First-principles data

When tetragonal Nb$_3$C$_2$ (space group P4/mbm, No. 127) is calculated with RPA@r²SCAN, the formation energy is -0.28 eV/atom.
When a W dopant on a Ti site (W$_\text{Ti}$) in monoclinic Ti$_6$N (space group C2/m, No. 12) (1 out of 24) is calculated with DFT (LDA), the electronic density of states near the Fermi level (within about 0.4 eV) is 1.007 states/eV per atom.
We ran DFT (r2SCAN) on a hexagonal Cu$_2$Hf(10-11) slab (space group P6/mmm, No. 191) (6.7 Å thin film) and found that its average nearest-neighbour interatomic distance is 2.508 Å, its geometric slab thickness excluding atomic radii is 4.948 Å and its minimum interatomic distance is 2.409 Å.
When a neutral Mg vacancy defect (Vac$_\text{Mg}$) (4-fold site) in hexagonal Ag$_4$YMg$_6$ (space group P-6m2, No. 187) (supercell of 33 atoms) is calculated with DFT (r2SCAN), the electronic density of states near the Fermi level (within about 0.4 eV) is 0.411 states/eV per atom.
When hexagonal WHfN$_2$ (space group P-6, No. 174) is calculated with LAK (remark: doubtful: it includes the strain energy of another functional's geometry), the formation energy is -1.06 eV/atom.
When monoclinic Cu$_2$Au$_4$Sr$_3$ (space group C2/m, No. 12) is calculated with HSE12s, the electronic density of states near the Fermi level (within about 0.2 eV) is 0.328 states/eV per atom.
We ran DFT (r2SCAN) on neutral interstitial Ar (Ar$_\text{i}$) in trigonal ZnCoLa (space group P31m, No. 157) (27-atom supercell, referenced to the pure elements) and found that its formation energy is 2.72 eV.
We ran DFT-PBEsol on neutral antisite Mg on the Sb sublattice (Mg$_\text{Sb}$) (8-fold site) in tetragonal LaMgSb$_2$ (space group P4/nmm, No. 129) (32-atom supercell, referenced to the pure elements) and found that its formation energy is 1.09 eV.
When a monoclinic Sr$_6$S$_5$Se(010) slab (space group C2/m, No. 12) (12.7 Å thin film) is calculated with hybrid DFT (HSE06), the average nearest-neighbour interatomic distance is 2.931 Å, the geometric slab thickness excluding atomic radii is 10.64 Å and the minimum interatomic distance is 2.885 Å.
We ran hybrid DFT (HSE06) on the (11-20) surface of trigonal Ti$_2$N (dititanium nitride) (space group P-31m, No. 162) (10.2 Å thin film) and found that its workfunction is 3.16 eV.
We ran DFT-PBEsol on a hexagonal Al$_3$Cu$_2$NiZr$_3$(10-10) slab (space group P-62m, No. 189) (11.2 Å thin film) and found that its electronic density of states near the Fermi level (within about 0.2 eV) is 0.740 states/eV per atom.
When a S dopant on a Te site (S$_\text{Te}$) in trigonal AuPt$_2$Te$_3$ (space group P-3m1, No. 164) (1 out of 18) is calculated with WC (remark: doubtful: it includes the strain energy of another functional's geometry), the ΔE$_{sub}$ is -0.43 eV.